## Ba$_2$ReO$_5$CN (P4mm)
r2SCAN+rVV10 results
atomic volume: 16.9 Å³ per atom

## Zn$_4$P$_5$I (I$\bar{4}$)
r²SCAN results
atomic volume: 20.9 Å³ per atom

## SnLa$_2$ (I4/mcm)
r2SCAN+rVV10 results
atomic volume: 34.5 Å³ per atom

## PtRa$_2$ (R$\bar{3}$m)
r²SCAN results
atomic volume: 49.3 Å³ per atom

## PtUO4 (C2/m)
r2SCAN+D4 results
atomic volume: 14.8 Å³ per atom

## CsSiI3 (Pm-3m)
r2SCAN+rVV10 results
atomic volume: 38.6 Å³ per atom

## half-Heusler CdLiSb
r²SCAN results
atomic volume: 24.9 Å³ per atom

## Pb$_3$Br$_2$Cl$_4$ (P2$_1$2$_1$2$_1$)
r2SCAN+rVV10 results
atomic volume: 26.7 Å³ per atom

## NiSrSb (I4$_1$md)
r²SCAN results
atomic volume: 24.9 Å³ per atom

## MoW$_2$Rb$_6$O$_{12}$ (C2/m)
r²SCAN results
atomic volume: 20.4 Å³ per atom

## AgTiLi$_2$B$_4$ (P$\bar{6}$m2)
r2SCAN+rVV10 results
atomic volume: 10.6 Å³ per atom

## ReTaTi$_2$ (F$\bar{4}$3m)
r²SCAN results
atomic volume: 16.4 Å³ per atom